Computed values

formula & space group & system & functional & remark & result \\
\hline
AcIrSe$_{3}$ & Pnma, No. 62 & - & the study of doping limits (r2SCAN+rVV10, against HSE06's band edges) & - & p-type pinning energy relative to the VBM -1.06 eV; CBM energy minus n-type Fermi-level pinning energy 0.37 eV \\
Ca2Al6O11 & P42/mnm & - & r2SCAN & - & high-frequency dielectric constant ε$_{∞}$ (r2SCAN) 3.24 \\
ErCuZn2O4 & P-3m1 & - & r2SCAN & - & K$_{0}$ 138 GPa \\
LiAgHgGeSe$_{4}$ & I$\bar{4}$, No. 82 & - & HSE06 & - & calculated band gap E$_{g}$ 1.3 eV \\
Li3InV2O8 & P4332 & - & G0W0 from r2SCAN & - & minimum direct G0W0 band gap (r2SCAN starting point) 5.27 eV; minimum direct gap minus fundamental gap from G0W0 on top of r2SCAN 0.05 eV \\
In$_{2}$Ti$_{2}$Nb$_{2}$N$_{3}$ & P$\bar{3}$m1, No. 164 & - & r2SCAN & - & heat of formation -1.1 eV/atom \\
SnTe2 & P-3m1 & (12-31) surface & rev-vdW-DF2 & - & specific surface energy 0.4 J m-2 \\
Ba2Ti2Si2O & I4/mmm & - & r2SCAN & - & theoretical density 4.03 g/cm3; energy relative to competing phases 133 meV per atom; atomisation energy per atom 4.84 eV/atom; electronic density of states at the Fermi level N(E$_{F}$) 0.53 per eV per atom \\
sodium lanthanum titanate (NaLaTi$_{2}$O$_{6}$) & C2/m, No. 12 & (201) slab & r2SCAN & - & specific surface energy 1.2 J m-2 \\
Y$_{2}$TeO$_{6}$(120) slab & P2$_{1}$2$_{1}$2$_{1}$, No. 19 & - & r2SCAN & - & specific surface energy 1.2 J m-2 \\
CaDy$_{2}$Se$_{4}$ & P2/m, No. 10 & - & HSE06 with spin-orbit coupling where it matters, at 300 K & without spin-orbit coupling & density of states effective mass of holes calculated with the HSE06 hybrid functional 1.00 m0 \\
MgSnS$_{2}$ & Pnma, No. 62 & - & HSE06+D3 & - & calculated E$_{g}$^dir 2.70 eV; calculated band gap in the presence of spin-orbit coupling 2.56 eV; theoretical density 3.82 g/cm3; energy relative to competing phases 101 meV per atom \\